DFT results

## MgTi3N4 in Cmmm, #65
isotropic Eliashberg theory in PBEsol results
superconducting transition temperature from isotropic Eliashberg theory: 3.3 K